DFT results

With r²SCAN, we obtain for a nanosheet of monoclinic Sn₅ZnO₆ (space group Pm) (thickness 1 layer) a hole eff. mass (directional harmonic avg.) of 2.440 m_e.
Calculations on a (101)-oriented surface of ThCr2Si2-type BaRh₂As₂ (t_film = 11.5 Å) with LDA yield a calculated energy band gap of 0.0 eV.
With GGA-PBEsol, we obtain for a (110)-oriented surface of tetragonal tungsten silicide (t_film = 9.1 Å) (remark: doubtful: it includes the strain energy of another functional's geometry) a surface formation energy of 2.5 J/m2.
With LDA, we obtain for a nanosheet of monoclinic Ta₂PdS₆ (space group C2/m) (thickness 1 layer) an E_vac − E_F of 5.7 eV.
With MACE-MPA-0 (machine-learned potential), we obtain for Ga5P2As2Sb (space group R3m) a ΔH_f of -0.3 eV atom⁻¹.
With r2SCAN+D3(BJ), we obtain for a neutral cesium vacancy in cubic Cs₂PtCl₆ (cesium hexachloroplatinate(IV)) (space group Fm3̄m) (calculated in a cell of 36 atoms) a total spin magnetic moment of the cell of 1 Bohr magnetons and a highest spin magnetic moment among all atomic sites of 0.090 Bohr magnetons.
Calculations on a (001)-oriented surface of monoclinic Co₃Se₄ (tricobalt tetraselenide) (space group C2/m) (t_film = 16.1 Å) with GGA-PBE yield a calculated energy band gap of 0.0 eV.
With GGA-PBEsol, we obtain for a (110)-oriented surface of orthorhombic CuAl₇ (space group Pmmm) (t_film = 9.1 Å) (remark: doubtful) a mean density of states in a window of roughly ±0.2 eV centred on E_F of 0.534 states/eV per atom.
Calculations on monoclinic GaAlO₃ with LDA yield a mean Ga–neighbor distance (4 nearest neighbors) of 1.830 angstrom.
With r²SCAN, we obtain for orthorhombic Ca₈Bi₃SbO₂ (space group Amm2) a D_calc of 4.952 g/cc, a nearest-neighbor distance averaged over all atoms of 2.712 angstrom, an a-axis lattice constant of 6.687 angstrom, a cell length b of 6.687 angstrom, a cell length c of 16.51 angstrom and a mean Sb–neighbor distance (9 nearest neighbors) of 3.301 angstrom.
Calculations on trigonal Ga₆Al₁₂P₃Si₂As₁₃ (space group P31m) (pair in the close arrangement) with PET-OMat-S (machine-learned potential) yield a defect pairing energy (negative when pairing is favourable) of -0.002 eV.
With MACE-MPA-0 (machine-learned potential), we obtain for a neutral selenium-on-tellurium antisite defect (site 2 of 7) in monoclinic ordered WSe₀.₂₅Te₁.₇₅ (space group Pm) (24-atom cell, μ_i = μ_i(pure element)) (remark: doubtful: it includes the strain energy of another functional's geometry) an E_f of -0.5 eV.